First-principles data

formula  space group  case  method  vacancy-induced change in total magnetic moment [μ_B]
tetragonal Ge3Nb5  -  V_Nb[0] defect  DFT (r2SCAN)  0.00
BiPb2RbSe4  R3m, no. 160  V_Pb[0] defect  r2SCAN+rVV10  0.00
HfLi2MgN4Zr  R3m, no. 160  V_N[0] defect  DFT (r2SCAN)  0.00
Co2Ga3Ni  P-3m1, no. 164  V_Ni[0] defect  DFT (r2SCAN)  -0.56
LaMnO6Ti2  Pmn2_1, no. 31  V_O[0] defect  DFT (r2SCAN)  0.01
N6O2Si9  P2_1, no. 4  V_N[0] defect  DFT (r2SCAN)  1
Mo6N23Ti18  Pmmm, no. 47  V_N[0] defect  DFT (r2SCAN)  0.00
IrO6Os2  Pnnm, no. 58  V_O[0] defect  DFT (r2SCAN)  0.40
HfPt5Sn  P4/mmm  neutral Pt vacancy  DFT-LDA  0.00
CuO6Y3  P-1, no. 2  V_O[0] defect  DFT (r2SCAN)  2
Pt3Cd7  Imm2  neutral Pt vacancy  DFT (r2SCAN)  0.00
Zr3Pt2CuIn2Sb  I-4m2  neutral Cu vacancy  DFT (r2SCAN)  0.00